DFT results

compound, case, functional, remark, E(Mn interstitial or interstitialcy) − E(most stable Mn state there) [eV]
Mn diffusion along the coincidence interface of Cu(111) with N-terminated wurtzite AlN(000-1), "13:9 surface unit cells, twist angle 13.9°, in-plane strain in AlN of -2.2% and -2.2%", DFT (PBEsol), the same calculation in r2SCAN missed its lab check; an idealized interface; may depend on the cell's width; the cell's two interfaces act on each other across the thin layer, 0.15